When a neutral K interstitial in trigonal H6 K2 Na1 Rh1 (space group P-3m1, #164) (30-atom supercell, referenced to the pure elements) is calculated with LAK (remark: doubtful: it includes the strain energy of another functional's geometry), the formation energy is 1.36 eV.
When CaPdIn4 (space group Cmcm) is calculated with r2SCAN, the a is 4.501 Å, the lattice parameter b is 16.71 Å, the c is 7.540 Å, the density is 7.095 g/cm³, the mean NN distance is 2.855 Å and the shortest interatomic distance is 2.688 Å.
When monoclinic Ca1 Mg8 Rh4 (space group C2/m, #12) is calculated with MS0, the electronic DOS in a window of about ±0.4 eV centered on the Fermi energy is 0.491 states/eV per atom.
We ran HISS on tetragonal Ag1 Ga1 Mg2 Se4 (space group I-42m, #121) and found that its theoretical lowest direct bandgap is 2.922 eV.
We ran PBEsol on a neutral Sr-site vacancy (10-fold site) in tetragonal Ba2 Pd1 Sr2 (space group P4/mmm, #123) (30-atom simulation cell) and found that its electronic DOS in a window of about ±0.4 eV centered on the Fermi energy is 0.934 states/eV per atom.
We ran PBEsol on a (0001) slab of trigonal Co9 Ta2 W1 (space group P-3m1, #164) (6.2 Å thin film) and found that its work function Φ is 4.97 eV.
When tetragonal Ba1 Nb2 O6 Pb1 (space group P4/mmm, #123) is calculated with LAK, the electronic DOS in a window of about ±0.4 eV centered on the Fermi energy is 0.303 states/eV per atom.
When the (10-10) surface of ZrIrAs (space group P-62m) (22.7 Å film) is calculated with HSE06, the electronic DOS in a window of about ±0.2 eV centered on the Fermi energy is 0.340 states/eV per atom.
We ran r2SCAN on monoclinic Ag2 Al1 (space group Cm, #8) and found that its electronic DOS in a window of about ±0.4 eV centered on the Fermi energy is 0.260 states/eV per atom.
When a (100) slab of monoclinic Ge2 Ni1 Pd2 V1 (space group P21/m, #11) (18.6 Å thin film) is calculated with PBEsol, the E_surf is 1.12 J m-2.
When a (100) slab of orthorhombic Ag3 P1 Te4 (space group Pmn21, #31) (13.0 Å thin film) is calculated with HSE06, the mean NN distance is 2.600 Å, the extent of the slab's atomic coordinates along the surface normal is 12.37 Å and the shortest interatomic distance is 2.471 Å.
We ran r2SCAN+rVV10 on orthorhombic Cu2 Ge1 S2 Te1 (space group Imm2, #44) and found that its volume is 20.6 Å3/atom.